Simulation summary

1. α-cristobalite SiO2(101) surface with 4.9 single silanol groups per nm², C atom (in C10H11HfO; bonded to H, 2 C and Hf; one of 10 alike) of the adsorbed product of the step O-Hf(C5H5)2Cl* + H2O → O-Hf(C5H5)2(OH)* + HCl (earlier: HfCp2Cl2 binds at O-H and loses Cl as HCl), coverage = 0.61/nm2: HSE06 ΔSCF on r2SCAN+rVV10 geometries (remark: not checked against measurements; the product may have lower forms) core-level C 1s binding-energy shift (relative to C bonded to H, 2 C and Hf in gaseous HfCp2Cl2) -0.21 eV